With r2SCAN+rVV10//rev-vdW-DF2, we obtain for the H-elimination step cyclo[C(CH2CH3)(SiH2)CHCHCHCH]* → cyclo[C(CH2CH3)(SiH)CHCHCHCH]* + H* on a CoSi2(110) slab with Co/Si termination (remark: the same calculation in rev-vdW-DF2 missed its lab check; no saddle was found on the path) a barrier along the proposed path, relative to the adsorbed reactant of 0.09 eV.